Computed values

| Formula | System | Functional | Remark | Result |
|---|---|---|---|---|
| pristine Cu(111) | reaction Hf(NMe2)4 → C8H23HfN4* + H* (by C-H scission; Hf(NMe2)4 = tetrakis(dimethylamido)hafnium) at a full inhibitor layer of ethanethiol (bound by EtSH → C2H5S* + ½ H2; 6.1 per nm²), less one molecule per cell,, surface cell area 1.48 nm² | r²SCAN+rVV10 | an unconfirmed saddle | Bader charge of the reacting Cu atom at the transition state 0.08 e; Bader charge of the reacting C atom at the transition state 0.53 e; Bader charge of the reacting H atom at the transition state -0.24 e |
| Cu2O(100) with 5.6 bridging OH per nm² (a model of copper's native oxide) | reaction pyridine → C5H4N* + H* (by C-H scission), 1.43 nm² cell | r²SCAN+rVV10 | - | Bader charge of the reacting Cu atom at the transition state 0.56 e; Bader charge of the reacting O atom at the transition state -1.18 e; Bader charge of the reacting C atom at the transition state -0.32 e; Bader charge of the reacting H atom at the transition state 0.43 e |